Within DFT-PBE, Li3CaMnAs3 (R-3) is found to have an orientationally averaged effective hole mass (harmonic average) of 0.792 mₑ and a largest atomic spin magnetic moment of 2.190 Bohr magnetons.
Within DFT-PBEsol, cubic potassium zinc fluoride (+1% axial strain in the [001] direction) (remark: doubtful) is found to have an orientationally averaged effective hole mass (harmonic average) of 1.092 mₑ.